{"formula": "gaseous Y(NMe2)3⁻", "case": "doublet, anion of: tris(dimethylamido)yttrium", "xc": "ωB97X-D3(BJ)", "distance between the central Y atom and a coordinating N atom [angstrom]": 2.188, "angle subtended at Y by two N atoms [degrees]": 107}